Calculated properties

When Ti2Mn3Ge (space group R-3m) is calculated with r2SCAN, the magnetisation is 0.14 T and the spin polarisation at Fermi level is 10 %. We ran r2SCAN+U on KSrCrO4 (space group Pnma) and found that its magnetisation is 0.11 T.